amorphous SiO2 with 4.1 OH per nm², tricarbonyl(trimethylenemethane)ruthenium adsorbed on a full inhibitor layer of octylphosphonic acid (bound by OctPO3H2 + OH* → PC8H18O3* + H2O; 4.1 per nm²), less one molecule per cell,, 1.45 nm² cell | transition-state theory on ωB97M-V//r2SCAN+rVV10 (remark: not checked against measurements; one patch of a glass that a learned potential made; the reference layer relaxed to a lower form; the slab has a lower form; with estimated vibrations) | log10 of the rate coefficient for molecular desorption in s⁻¹ at 150 °C 11.5 | log10 of the rate coefficient for molecular desorption in s⁻¹ at 250 °C 12.6
clean (100) surface of TiN, dicarbonyl(methylcyclopentadienyl)(nitrosyl)molybdenum adsorbed on a full inhibitor layer of bis(dimethylamino)dimethylsilane (bound by SiMe2(NMe2)2 → SiC4H12N* + C2H6N*; 1.1 per nm²), surface cell area 1.78 nm² | transition-state theory on optB88-vdW//r2SCAN+rVV10 (remark: not checked against measurements; it binds more strongly between the inhibitors; with estimated vibrations) | log10 of the rate coefficient for molecular desorption in s⁻¹ at 150 °C 3.8